atomic N overlayer on the Sc-terminated (010) facet of ScSi, axes c < a < b, 10.3 N atoms/nm² | r2SCAN+rVV10 on rescaled rev-vdW-DF2 geometries (remark: the same calculation in rev-vdW-DF2 missed its lab check on pure metals) | mean adsorption energy per adsorbed N atom with respect to gaseous NH3 minus 3/2 H2, negative = exothermic -0.43 eV